Crystal & System & Theory & Remark & Energy measured from the midpoint of the two neighbouring charge states' energies (never thermodynamically stable if positive) [eV] \\
\hline
amorphous form of InGaZnO4 & O vacancy (charge +1; the missing O was bonded to 1 In, 2 Ga and 1 Zn; nearest metals Ga at 1.8 Å, Zn at 2.1 Å, In at 2.3 Å, Ga at 2.3 Å and Ga at 3.4 Å) & HSE06 & not checked against measurements; a learned potential made the glass; it may ionize in a larger cell & 0.87 \\